DFT results

According to LDA, SrIr3Ga2 in P6/mmm (+2.25% shear strain between [1-100] and [11-20]) (remark: doubtful) has a density of states within about 0.2 eV of the Fermi level of 0.547 states/eV per atom.

According to PBEsol+SOC, EuZnSbF in P4/nmm has a density of states within about 0.2 eV of the Fermi level of 1.266 states/eV per atom, a largest spin moment on one atom of 6.576 μB and a largest orbital moment on one atom, in size of 0.206 μB.

At the HSE level, Al₂B₂P₃Sb in P3m1 shows a density of states within about 0.2 eV of the Fermi level of 0.144 states/eV per atom.

According to HSE, VWMnGe in F-43m (remark: not the ground state; doubtful) has a density of states within about 0.2 eV of the Fermi level of 0.458 states/eV per atom and a mean Fermi velocity of 6.617 10⁵ m/s.

According to PBEsol+D3(BJ)-ATM, YPd2Al3 in P6/mmm has a density of states within about 0.2 eV of the Fermi level of 0.412 states/eV per atom, a shear modulus (Hill average) of 76.84 GPa, a Young's modulus (Hill average) of 193.3 GPa, an elastic constant C11 of 219.2 GPa, an elastic constant C12 of 75.03 GPa and an elastic constant C13 of 85.08 GPa.

According to GGA-PBEsol, Fe₆CoGe in P4/mmm has a density of states within about 0.2 eV of the Fermi level of 0.808 states/eV per atom, a spin polarisation near the Fermi level of -29.73 % and a largest spin moment on one atom of 2.389 μB.

At the HSE06+D3(BJ) level, Zr₃S₃Se₂Te in P3m1 (lattice parameters set to Ti₃S₃Se₂Te values) shows a density of states within about 0.2 eV of the Fermi level of 0.308 states/eV per atom.

According to OFR2, TaIrNi₂ in P4/mmm (lattice parameters set to TaCoNi₂ values) has a density of states within about 0.2 eV of the Fermi level of 0.250 states/eV per atom, a mean Fermi velocity of 3.236 10⁵ m/s and a largest spin moment on one atom of 0.000 μB.

According to vdW-DF3-opt1, φ-AgIn2 in I4/mcm has a density of states within about 0.2 eV of the Fermi level of 0.405 states/eV per atom.

At the WC level, Pt3Ni in P4/mmm (+1.6% uniaxial strain along [001], other dimensions held) shows a density of states within about 0.2 eV of the Fermi level of 1.514 states/eV per atom, a mean Fermi velocity of 3.253 10⁵ m/s, a spin polarisation near the Fermi level of -20.98 % and a largest spin moment on one atom of 0.763 μB.

According to GAM, Sc2SbSe in R-3m has a density of states within about 0.2 eV of the Fermi level of 0.508 states/eV per atom and a mean Fermi velocity of 4.637 10⁵ m/s.

According to r²SCAN, Nb₅In₃ in Cmmm (lattice parameters set to Hf₅In₃ values) has a density of states within about 0.2 eV of the Fermi level of 0.832 states/eV per atom.

According to r²SCAN, WSi in P2₁3 has a density of states within about 0.2 eV of the Fermi level of 0.543 states/eV per atom, a shear modulus (Hill average) of 135.4 GPa, a Young's modulus (Hill average) of 343.8 GPa, an elastic constant C11 of 423.3 GPa, an elastic constant C12 of 161.6 GPa and an elastic constant C44 of 138.5 GPa.

At the optB88-vdW+U level, CaRuAs in P4/nmm (lattice parameters set to BaRuAs values) shows a density of states within about 0.2 eV of the Fermi level of 0.678 states/eV per atom.

At the TM level, Ni4Sn in R-3m shows a density of states within about 0.2 eV of the Fermi level of 1.173 states/eV per atom, a spin polarisation near the Fermi level of -60.76 % and a largest spin moment on one atom of 0.728 μB.

According to r²SCAN, Au4B in R-3m (-2.4% biaxial strain in the (0001) plane, other dimensions held) has a density of states within about 0.2 eV of the Fermi level of 0.316 states/eV per atom, an energy relative to the unstrained cell of 17.85 meV/atom and a mean in-plane stress, positive in tension of -7.688 GPa.

According to PBEsol+SOC, Mn₂CoGe in P4/mmm (biaxial ε_∥ = +1.5%, (001) plane) has a density of states within about 0.2 eV of the Fermi level of 0.825 states/eV per atom, a largest spin moment on one atom of 2.231 μB and a largest orbital moment on one atom, in size of 0.056 μB.

According to LDA, MoSiC₂ in P-4m2 (pressurized to 7.5 GPa) has a density of states within about 0.2 eV of the Fermi level of 0.671 states/eV per atom and a mean Fermi velocity of 3.936 10⁵ m/s.

At the TPSS level, CuO in Cmce (initial space group Cmce) shows a density of states within about 0.2 eV of the Fermi level of 0.751 states/eV per atom.

At the mBEEF level, LaFeCuAl₅ in Imm2 (shear strain of +2.25% between the [001] and [010] directions) shows a density of states within about 0.2 eV of the Fermi level of 0.484 states/eV per atom.

According to r²SCAN, WPdNi₂Ge₂ in P4mm has a density of states within about 0.2 eV of the Fermi level of 0.750 states/eV per atom.

According to r²SCAN, WCo₂Zn in P4/mmm has a density of states within about 0.2 eV of the Fermi level of 0.634 states/eV per atom and a mean Fermi velocity of 4.536 10⁵ m/s.

According to PBEsol+D3(BJ), body-centered cubic Sr has a density of states within about 0.2 eV of the Fermi level of 1.041 states/eV per atom, a mean Fermi velocity of 3.153 10⁵ m/s, a shear modulus (Hill average) of 8.28 GPa, a Young's modulus (Hill average) of 20.71 GPa, an elastic constant C11 of 17.20 GPa and an elastic constant C12 of 12.13 GPa. As measured, Sr (Fm-3m) has a shear modulus of 6.03 GPa. As measured, Sr (α (A1), Fm-3m) has a Young's modulus of 15.7 GPa (298 K).

At the HSE level, RuPt3Al4 in P4/mmm shows a density of states within about 0.2 eV of the Fermi level of 0.202 states/eV per atom, a shear modulus (Hill average) of 88.24 GPa, a Young's modulus (Hill average) of 232.4 GPa, an elastic constant C11 of 327.9 GPa, an elastic constant C12 of 144.1 GPa and an elastic constant C13 of 173.8 GPa.